Simulation summary

compound & theory & remark & bond dissociation energy at 0 K [eV] \\
\hline
gas-phase dissociation BH(NHMe)2 → BH(NHMe) + NHMe & r2SCAN-D4//ωB97X-D3(BJ) & not checked against measurements & 4.89 \\